Calculations on TaIr2Pd (space group P4/mmm) with DFT-r2SCAN yield a minimum iridium–palladium bond distance d_min of 2.75 angstrom and a minimum tantalum–iridium bond distance d_min of 2.75 angstrom.
With r²SCAN+rVV10 shifted to the HSE06 gap, we obtain for CH5SeSBr3 (space group P1) a long-wavelength refractive index of 2.84, a high-frequency dielectric constant of 8.08, a long-wavelength birefringence of 1.752, a birefringence (λ = 589 nm) of 2.110, a photon energy at which the direct absorption coefficient reaches 1 μm⁻¹ of 0.99 eV and a calculated onset–gap separation (E_onset − E_gap) of 0.06 eV.
Calculations on Ba2NiSi3 (space group Fmmm) with DFT-r2SCAN yield a shear elastic modulus of 37.2 GPa, an E-modulus of 92.9 GPa, a ν of 0.25, a mass density of 4.68 g/cc, a B of 60.8 GPa and a universal anisotropy of 0.20.
With r²SCAN+U+rVV10, we obtain for MnHfCl6 (space group R-3) a minimum hafnium–chlorine bond distance d_min of 2.45 angstrom and a minimum manganese–chlorine bond distance d_min of 2.54 angstrom.
With DFT-r2SCAN, we obtain for BaUNi2As2 (space group P-3m1) a net magnetic moment μ of 0.34 μB/atom.
With r²SCAN+rVV10, we obtain for Ba2In5P5 (space group Pnma) a single-crystal elastic constant C11 of 85.7 GPa, a single-crystal elastic constant C12 of 34.5 GPa, a single-crystal elastic constant C13 of 25.1 GPa, a single-crystal elastic constant C22 of 107 GPa, a single-crystal elastic constant C23 of 29.9 GPa and a single-crystal elastic constant C33 of 107 GPa.
With r²SCAN+rVV10, we obtain for Sr2AgAuBi2 (space group P-6m2) a volume per atom of 29.4 A^3/atom.
With DFT-r2SCAN, we obtain for La2Pd4CuGe3 (space group P-4m2) an unscreened free-electron (Drude) plasma energy of 4.22 eV, a smallest principal Drude plasma energy ħω_p of 3.46 eV, a lowest plasmon frequency of 12.91 eV, a plasmonic figure of merit −ε′/ε″ at 633 nm of 0.12, a solar-weighted absorptance of an optically thick sample of 42 % and a T_lum (film thickness 10 nm) of 34 %.
Calculations on Ag7Te (space group Fm-3m) with DFT-r2SCAN yield a density of electronic states at εF of 0.25 per eV per atom.
Calculations on BaAgBiS3 (space group P21/m) with r²SCAN+rVV10 yield a minimum silver–sulfur bond distance d_min of 2.59 angstrom, a minimum bismuth–sulfur bond distance d_min of 2.78 angstrom and a minimum barium–sulfur bond distance d_min of 3.18 angstrom.
Calculations on Sr2MnRh4As3 (space group P-4m2) with DFT-r2SCAN yield an enthalpy of formation of -0.81 eV atom⁻¹.
Calculations on K3LiZn2H8 (space group P-3m1) with DFT-r2SCAN yield an average QTAIM charge of K of 0.81 e, an average QTAIM charge of Li of 0.89 e, an average QTAIM charge of Zn of 0.62 e and an average QTAIM charge of H of -0.57 e.
With r²SCAN + spin-orbit coupling, we obtain for NaAc2NbO6 (space group P21/c) a spin-orbit-induced spin splitting in the valence band of 0.00 meV, a linear spin-splitting coefficient for holes of 0.00 eV Å, a spin splitting of the conduction band of 0.00 meV and a conduction-band spin-splitting constant α of 0.00 eV Å.
Calculations on Ca2Ga (space group Pnma) with DFT-r2SCAN yield an imaginary part of the dielectric constant due to interband transitions at 0.5 eV of 46, an imaginary part of the dielectric constant due to interband transitions at 0.75 eV of 30, an imaginary part of the dielectric constant due to interband transitions at 1 eV of 21, an imaginary part of the dielectric constant due to interband transitions at 1.25 eV of 18, an imaginary part of the dielectric constant due to interband transitions at 1.5 eV of 24 and an imaginary part of the dielectric constant due to interband transitions at 2 eV of 15.
Calculations on HfZrPd2Cu2Ga2 (space group P-4m2) with DFT-r2SCAN yield a reflectivity at 450 nm of 41 %, a reflectivity at 550 nm of 44 %, a reflectivity at 633 nm of 51 % and a reflectivity at 650 nm of 52 %.
Calculations on Cs3Tl2PuO6 (space group C2/m) with r²SCAN+U yield a net magnetic moment μ of 0.00 μB/atom.